We ran hybrid DFT (HSE06) on ScZrRuCo(110) surface (space group #216) (11.2 Å film) and found that its calculated band gap is 0.00 eV. We ran B3LYP on Na2CuCaYS4 (space group #111) and found that its calculated band gap is 3.22 eV.